{"formula": "Zr3Cd2B4", "sg": "P-3m1, #164", "xc": "r2SCAN meta-GGA", "bulk modulus B [GPa]": 135}
{"formula": "YZnGe", "sg": "P63/mmc", "xc": "r2SCAN meta-GGA", "bulk modulus B [GPa]": 88}